DFT results

| compound | space group | theory | interband ε2 (0.5 eV) | interband ε2 (0.75 eV) | interband ε2 (1 eV) | interband ε2 (1.25 eV) | interband ε2 (1.5 eV) | interband ε2 (2 eV) |
|---|---|---|---|---|---|---|---|---|
| Mg4Ni3Rh | R-3m, rhombohedral | r2SCAN | 66 | 52 | 39 | 30 | 24 | 12 |